{"compound": "gaseous ScH3⁺", "system": "doublet, rearranged, cation of: scandium trihydride", "method": "ωB97X-D3(BJ)", "minimum Sc-H distance [Å]": 1.776}